Tl2TiGe3O9 (space group P63/m) / r2SCAN / bulk modulus: 75 GPa
Y2NiGe6 (space group Cmmm) / r2SCAN / reflectivity at 450 nm: 51 % / reflectivity at 550 nm: 57 % / reflectivity at 633 nm: 59 % / reflectivity at 650 nm: 59 %
Ti3Cu4Sn4 (space group Immm), 119Sn Mössbauer spectrum / r2SCAN / mean IS (vs. CaSnO3 or SnO2): 1.61 mm/s
YbSb2S4 (space group Pnma) / r2SCAN / Yb 5d PDOS at E_F (states/eV/Yb atom): 0.093 / Yb 4f PDOS at E_F (states/eV/Yb atom): 3.77 / Sb 5s PDOS at E_F (states/eV/Sb atom): 0.012 / Sb 5p PDOS at E_F (states/eV/Sb atom): 0.23 / S 3p PDOS at E_F (states/eV/S atom): 0.16
RbCrMo2O8 (space group P-3m1) / r2SCAN+U / magnitude of the Cr quadrupole coupling constant: 0.880 MHz / highest ν_NQR(Cr): 0.444 MHz / zz component of the Mo electric-field-gradient tensor in its principal axis system: 1.66 ×10²¹ V/m² / electric field gradient asymmetry η at the molybdenum nucleus: 0.03 / magnitude of the Mo quadrupole coupling constant: 0.882 MHz / highest ν_NQR(Mo): 0.265 MHz
V4Ni2P3 (space group Amm2) / r2SCAN / ⟨q_Bader⟩(V): 1.04 e / ⟨q_Bader⟩(Ni): -0.14 e / ⟨q_Bader⟩(P): -1.28 e
CrVTe4 (space group C2/m) / r2SCAN+rVV10 / logarithmic derivative of the magnetic moment with respect to volume: 0.48 / bulk modulus: 37.5 GPa
CaLa2CoSn (space group P4/mmm) / r2SCAN / modulus of rigidity (G): 29.0 GPa / E: 72.4 GPa / negative ratio of transverse to axial strain: 0.25 / calculated density: 5.73 g/cm^3 / bulk modulus: 48.1 GPa / elastic anisotropy (universal index): 0.05
LaSiO3F (space group P-62c) / r2SCAN / average QTAIM atomic volume of La: 17.3 Å^3 / average QTAIM atomic volume of Si: 2.8 Å^3 / average QTAIM atomic volume of O: 15.2 Å^3 / average QTAIM atomic volume of F: 13.1 Å^3
ScPd7Sb2 (space group I4/mmm) / r2SCAN / Sc 3d PDOS at E_F (states/eV/Sc atom): 0.33 / Pd 4d PDOS at E_F (states/eV/Pd atom): 0.13 / Sb 5s PDOS at E_F (states/eV/Sb atom): 0.033 / Sb 5p PDOS at E_F (states/eV/Sb atom): 0.44
MoRu3 (space group Pmmn) / r2SCAN / Mo 4d electron count per atom (filled states): 5.1 / Mo 4d-band center vs. E_F (occupied states): -2.92 eV / Ru 4d electron count per atom (filled states): 7.2 / Ru 4d-band center vs. E_F (occupied states): -2.93 eV
Hf6RhSn2 (space group P-62m) / r2SCAN (remark: metallic, and in good metals electrons carry most of the heat) / B/G ratio: 1.96 / longitudinal sound velocity: 4.21 km s⁻¹ / shear sound velocity: 2.32 km s⁻¹ / mean sound velocity v_m: 2.59 km s⁻¹ / Debye temperature: 279 K / κ_min: 0.65 W/m·K
DyY2In3Te6 (space group C2/m) / HSE06 (remark: 4f levels left out) / calculated bandgap energy: 0.21 eV
MoSe4Cl (space group P-1) / r2SCAN+rVV10 shifted to the HSE06 gap / zero-frequency electronic refractive index: 2.99 / optical dielectric constant: 8.92 / refractive index n (λ = 589 nm): 3.49 / Δn (long-wavelength limit): 0.455 / birefringence (λ = 589 nm): 0.745 / direct absorption edge (α = 1 μm⁻¹): 2.20 eV
K2Be2Si3O9 (space group P21/c) / r2SCAN + spin-orbit coupling / valence-band spin-splitting energy: 0.00 meV / valence-band spin-splitting constant: 0.00 eV Å / spin-splitting energy ΔE (CB): 0.00 meV / CB spin-splitting coefficient α: 0.00 eV Å
CaSc2Pd4Ga (space group R-3m) / r2SCAN / first-neighbor distance r(Pd–Ga): 2.56 Å / first-neighbor distance r(Sc–Pd): 2.67 Å / first-neighbor distance r(Ca–Pd): 2.99 Å